Computed values

| Formula | Case | Functional | Remark | Smallest bonded O–H distance [angstrom] | Maximum O–H bond length [angstrom] | Oxygen–germanium bond length [angstrom] | Hydrogen-bond distance from the donated H to the Cl acceptor [angstrom] | Hydrogen-bond distance from the donated H to the O acceptor [angstrom] |
|---|---|---|---|---|---|---|---|---|
| Ge(100)-(2×1) with one OH and one H coadsorbed on each dimer in a non-alternating arrangement along the row | surface O atom (bonded to 2 H and Ge; donating an H bond to Cl, donating an H bond to O; 0.1 Å below the adsorbate-free surface's top heavy atom) beside reacted Cl2 (split into Cl (on Ge) and Cl (with no bond to the surface)), 0.78 nm⁻² coverage | r2SCAN+rVV10 | other products may be lower | 0.98 | 1.05 | 2.01 | 2.58 | 1.49 |